* rhombohedral Ba2ZnGa (space group R3m): r2SCAN+rVV10 quadrupole coupling size (Ga) 5.64 MHz, highest NQR line (Ga) 2.86 MHz
* walstromite (BaCa2Si3O9), La_Ba center, in the growth that favours it most: r2SCAN with HSE06 band edges (remark: further charges may be stable) formation energy with Fermi level at valence band top (charge +1) -3.44 eV
* Fe5CoPt4 (space group Pmmm): r2SCAN + spin-orbit coupling orbital moments (spins along a, Co) 0.059 μB
* monoclinic RbK3Au2Sb2 (space group Pm), 197Au Mössbauer spectrum: r2SCAN+rVV10 quadrupole splitting (Au) -5.12 mm/s, field gradient Vzz (Au) -48.3 ×10²¹ V/m², field gradient's asymmetry (Au) 0.03